Computed values

| Compound | Space group | System | Theory | Remark | Phonon-limited in-plane resistivity ρab at room temperature [μΩ-cm] | c-axis resistivity due to electron-phonon scattering at room temperature [μΩ-cm] | Electron-phonon coupling constant λ | Electronic mean free path at room temperature [nm] | measured |
|---|---|---|---|---|---|---|---|---|---|
| SrRu2P2 | I4/mmm | - | r2SCAN meta-GGA | - | 22.25 | 24.75 | 0.290 | 9.365 | - |
| NbW3RuC5 | P3m1 | - | r2SCAN meta-GGA | - | 29.32 | 255.1 | 0.245 | 6.957 | - |
| SrPt3Zn2 | P6/mmm | - | r2SCAN meta-GGA | - | 21.53 | 4.861 | 0.282 | 13.82 | - |
| Sc2SbTe | R3m | - | r2SCAN meta-GGA | - | 43.77 | 139.7 | 0.352 | 4.019 | - |
| NbPd6Zn | P4/mmm | - | r2SCAN meta-GGA | - | 14.67 | 35.94 | 0.200 | 15.89 | - |
| BaPdSi3 | I4mm | - | r2SCAN meta-GGA | - | 21.13 | 49.54 | 0.598 | 6.340 | - |
| W2N | P63/mmc | - | DFT (PBEsol) | - | 23.00 | 19.85 | 0.610 | 4.018 | W2N (β, Fm-3m): resistivity = 71 μΩ cm (298 K) |
| TaCu2Al3 | P4/mmm | on the lattice of TaCu2Zn3 | DFT (PBEsol) | - | 19.95 | 23.00 | 0.536 | 7.197 | - |
| CuRh3 | I4/mmm | - | r2SCAN meta-GGA | - | 9.517 | 27.68 | 0.355 | 6.279 | - |
| MgLaPdAg | R3m | - | r2SCAN meta-GGA | - | 17.70 | 46.14 | 0.407 | 7.336 | - |
| TiHf2CN2 | I4mm | on the lattice of TiNb2CN2 | DFT (PBEsol) | - | 16.27 | 16.99 | 0.556 | 6.385 | - |
| Hf2CB | I41/amd | on the lattice of Hf2CN | r2SCAN meta-GGA | - | 5.289 | 9.825 | 0.265 | 18.07 | - |
| Pd2GaAl2 | P-3m1 | - | DFT (PBEsol) | - | 6.676 | 10.98 | 0.227 | 19.55 | - |
| AlLaPtAu | R3m | - | r2SCAN meta-GGA | - | 16.73 | 44.40 | 0.510 | 6.904 | - |
| ordered Nb2.5Ta0.5Ir | P-4m2 | - | r2SCAN meta-GGA | - | 26.91 | 27.54 | 0.409 | 6.258 | - |
| CdSb2 | P-3m1 | - | r2SCAN meta-GGA | - | 26.10 | 26.96 | 0.838 | 5.759 | - |
| LuZrGe | P4/nmm | on the lattice of ScZrGe | DFT (PBEsol) | - | 33.02 | 64.56 | 0.437 | 4.155 | - |
| MoRu2Ni | P-6m2 | at 3 GPa | DFT (PBEsol) | - | 21.63 | 28.17 | 0.711 | 2.797 | - |
| ordered Hf0.5Zr0.5Ge | R-3m | on the lattice of HfTiGe2 | DFT (PBEsol) | - | 32.44 | 24.69 | 0.224 | 12.52 | - |
| Sc4Cu3 | R-3m | on the lattice of Sc4Ir3 | r2SCAN meta-GGA | - | 51.56 | 56.87 | 0.556 | 2.811 | - |
| TaHfMoRh | P4mm | on the lattice of TaNbMoRh | r2SCAN meta-GGA | - | 13.50 | 25.53 | 0.210 | 15.81 | - |
| Nb3Ta2Mo2 | R-3m | on the lattice of Nb3W2Mo2 | r2SCAN meta-GGA | - | 12.99 | 14.16 | 0.621 | 5.766 | - |
| LaPdGa2Si | I4mm | - | r2SCAN meta-GGA | - | 24.47 | 24.64 | 0.387 | 9.075 | - |
| SrMgAg | P4/nmm | - | r2SCAN meta-GGA | - | 10.80 | 32.44 | 0.322 | 11.01 | - |
| Ti4GaO2S | P-6m2 | - | r2SCAN meta-GGA | doubtful | 159.9 | 156.7 | 1.105 | 1.439 | - |
| Nb2ZrTiN4 | P3m1 | on the lattice of Hf2ZrTiN4 | DFT (PBEsol) | - | 65.13 | 31.10 | 0.326 | 5.445 | - |
| BaAl2H2 | P-3m1 | on the lattice of BaGa2H2 | DFT (PBEsol) | doubtful | 20.41 | 25.68 | 0.091 | 35.87 | - |
| YTaB4 | P6/mmm | - | r2SCAN meta-GGA | - | 6.915 | 13.31 | 0.207 | 24.23 | - |
| Nb3C2 | R3m | on the lattice of Zr3C2 | r2SCAN meta-GGA | - | 63.51 | 105.0 | 1.119 | 2.101 | - |
| PdNiGe | P4/nmm | +1% uniaxial strain along [001] | DFT (PBEsol) | - | 12.16 | 12.68 | 0.124 | 25.59 | - |
| CaZrIr2Al | I-4m2 | - | r2SCAN meta-GGA | - | 35.00 | 31.62 | 0.328 | 6.178 | - |
| V2W3 | R-3m | - | r2SCAN meta-GGA | - | 5.963 | 6.980 | 0.201 | 16.73 | - |